Simulation summary

crystal & theory & remark & result \\
\hline
a single Zn adatom at an A step (with a square microfacet) of Pd(111) & transition-state theory on PBEsol & the same calculation in r2SCAN+rVV10 missed its lab check on barriers; only a scale, as the barrier is under 3 kT & hop frequency per pathway on the terrace at 250 °C 1.3e+11 s⁻¹; hop frequency per pathway on the terrace at 400 °C 2.4e+11 s⁻¹ \\
single hafnium adatom at the B-type step edge, with its triangular microfacet, on aluminum (111) & transition-state theory on RPBE with r2SCAN+rVV10's prefactor & the same calculation in r2SCAN+rVV10 missed its lab check on barriers; the adatom is metastable, as it's lower once it enters or rearranges the surface & hop frequency per pathway on the terrace at 25 °C 2.6e+09 s⁻¹; hop frequency per pathway on the terrace at 100 °C 9.7e+09 s⁻¹; hop frequency per pathway on the terrace at 250 °C 4.4e+10 s⁻¹ \\
a single Sb adatom at an A step (with a square microfacet) of Ag(111) & transition-state theory on r2SCAN+rVV10 & this method missed its lab check on barriers & hop frequency per pathway on the terrace at 25 °C 7.7e+10 s⁻¹ \\